Simulation summary

Formula  Case  Functional  Remark  Solution energy relative to rutile TiO2 and monoclinic ZrO2 [eV per Ti]  Dopant-induced shift in the vacuum-level step ΔE_vac (dopant side minus far side) [eV]
a free-standing (111) film of 6 cation layers cut from monoclinic (P21/c) ZrO2  bare, doped with 1 Ti for Zr per 49 Å² cell, dopants in the outermost cation layer  LDA on r²SCAN+rVV10 geometries  not checked against measurements  0.010  0.28